Calculated properties

According to HSE06, the N–S complex ($\mathrm{N_{i}}$–$\mathrm{S_{C}}$) in 4H-silicon carbide (charge-state-specific ground-state geometry) (remark: not checked against measurements) has a min eig(P$_{ij}$), elastic dipole tensor, q = -1, E$_{F}$ − E$_{VBM}$ = 0 (positive for expansion) of 25.7 eV, an intermediate principal double-force moment of the defect (elastic dipole, positive = expansive), charge -1, Fermi level at the top of the valence band of 27.5 eV and a largest eigenvalue of the defect force-dipole tensor at charge -1, with the Fermi level at the valence band edge (positive when the defect expands the lattice) of 36.6 eV. At the DD-r²SCAN level, Li on Ga's site next to Mn on Ga's site in wurtzite GaN (P63mc) (in its lowest form at each charge) (remark: not checked against measurements) shows a min eig(P$_{ij}$), elastic dipole tensor, q = -2, E$_{F}$ − E$_{VBM}$ = 0 (positive for expansion) of 1.6 eV, an intermediate principal double-force moment of the defect (elastic dipole, positive = expansive), charge -2, Fermi level at the top of the valence band of 4.9 eV and a largest eigenvalue of the defect force-dipole tensor at charge -2, with the Fermi level at the valence band edge (positive when the defect expands the lattice) of 7.6 eV. According to r²SCAN, C on O's site next to Mg on Si's site in α-quartz SiO2 (P3221) (in its lowest form at each charge) (remark: the supercell may bias an open shell's anisotropy; depends on the cell's size; not checked against measurements) has a min eig(P$_{ij}$), elastic dipole tensor, q = -1, E$_{F}$ − E$_{VBM}$ = 0 (positive for expansion) of -11.3 eV, an intermediate principal double-force moment of the defect (elastic dipole, positive = expansive), charge -1, Fermi level at the top of the valence band of 1.1 eV and a largest eigenvalue of the defect force-dipole tensor at charge -1, with the Fermi level at the valence band edge (positive when the defect expands the lattice) of 16.4 eV. At the PBEsol level, S at an interstitial site ($\mathrm{S_{i}}$) in θ-aluminum oxide (ground-state configuration along the migration path) (remark: not checked against measurements) shows a min eig(P$_{ij}$), elastic dipole tensor, q = -2, E$_{F}$ − E$_{VBM}$ = 0 (positive for expansion) of 3.6 eV, an intermediate principal double-force moment of the defect (elastic dipole, positive = expansive), charge -2, Fermi level at the top of the valence band of 28.7 eV and a largest eigenvalue of the defect force-dipole tensor at charge -2, with the Fermi level at the valence band edge (positive when the defect expands the lattice) of 39.9 eV. According to DD-r²SCAN, S on Si's site next to interstitial H in diamond cubic Si (Fd-3m) (in its lowest form at each charge) has an algebraically smallest eigenvalue of P$_{ij}$, the elastic dipole tensor, in the 0 charge state (positive if the crystal expands) of 2.1 eV, a middle principal value of the elastic dipole tensor P$_{ij}$ at q = 0 (positive = expands the crystal) of 2.1 eV and a P$_{1}$ in the 0 charge state (elastic dipole principal values ordered P$_{1}$ ≥ P$_{2}$ ≥ P$_{3}$, positive for dilatation of the crystal) of 3.9 eV. At the HSE06 level, the Y–Sn complex ($\mathrm{Y_{Hf}}$–$\mathrm{Sn_{Hf}}$) in monoclinic hafnia (charge-state-specific ground-state geometry) (remark: not checked against measurements) shows a min eig(P$_{ij}$), elastic dipole tensor, q = -1, E$_{F}$ − E$_{VBM}$ = 0 (positive for expansion) of 5.4 eV, an intermediate principal double-force moment of the defect (elastic dipole, positive = expansive), charge -1, Fermi level at the top of the valence band of 8.3 eV and a largest eigenvalue of the defect force-dipole tensor at charge -1, with the Fermi level at the valence band edge (positive when the defect expands the lattice) of 16.8 eV. At the PBEsol level, Ar at an interstitial site ($\mathrm{Ar_{i}}$) in magnesia (ground-state configuration along the migration path) (remark: a rival form or path lies close; not checked against measurements) shows an algebraically smallest eigenvalue of P$_{ij}$, the elastic dipole tensor, in the 0 charge state (positive if the crystal expands) of 33.2 eV, a middle principal value of the elastic dipole tensor P$_{ij}$ at q = 0 (positive = expands the crystal) of 33.2 eV and a P$_{1}$ in the 0 charge state (elastic dipole principal values ordered P$_{1}$ ≥ P$_{2}$ ≥ P$_{3}$, positive for dilatation of the crystal) of 34.4 eV.